Computed values

According to r²SCAN, BaSb2Al2O7 (#155) ([11-20] axis strained by +2.4%, remaining dimensions unchanged) has a strain energy per atom of 3.811 meV atom⁻¹ and a uniaxial stress (tension positive) of 2.942 GPa.

At the rev-vdW-DF2 level, rhombohedral dibismuth tritelluride (under uniaxial strain of +1.5% in the [11-20] direction) shows a strain energy per atom of 1.098 meV atom⁻¹ and a uniaxial stress (tension positive) of 0.649 GPa.

At the r²SCAN level, LuMoO4Cl (#2) (+2% equibiaxial strain in (001), other strain components zero) shows a strain energy per atom of 8.192 meV atom⁻¹ and a mean in-plane stress (negative in compression) of 3.723 GPa.

According to PET-MAD-S 1.6 (machine-learned potential), pyrite platinum dinitride ((001) in-plane biaxial strain of +1.6%) has a strain energy per atom of 10.53 meV atom⁻¹ and a mean in-plane stress (negative in compression) of 10.93 GPa.

At the r²SCAN level, CuIn2AsSe2 (#119) (+3% equibiaxial strain in (001), other strain components zero) shows a strain energy per atom of 17.79 meV atom⁻¹ and a mean in-plane stress (negative in compression) of 3.425 GPa.

According to PET-OMat-S+D3(BJ) (machine-learned potential), MgZnGeS4 (#82) (under uniaxial strain of +2.4% in the [110] direction) has a strain energy per atom of 2.338 meV atom⁻¹ and a uniaxial stress (tension positive) of 1.472 GPa.

According to LDA, Pb3Sn3S4Se2 (P3m1) (+2% uniaxial strain along [0001], other dimensions held) has a strain energy per atom of 2.259 meV atom⁻¹ and a uniaxial stress (tension positive) of 1.355 GPa.

According to rVV10, hexagonal molybdenum(IV) telluride (sheared by +3% between the [1-100] and [0001] axes) has a strain energy per atom of 1.215 meV atom⁻¹ and a shearing stress (τ) of 0.473 GPa.